MVS gives Cd substituting for Al (next to 6 Ag, 7 Al and 1 Y) in YAg5Al7 in C2 (1 in 14) a mean density of states in a window of roughly ±0.4 eV centred on E$_F$ of 0.229 states/eV per atom.
MEAM (force field) predicts that the (110) surface of tetragonal TiV$_2$ in I4/mmm (6.4 Å thin film) has a surface energy per unit area of 2.77 J/m².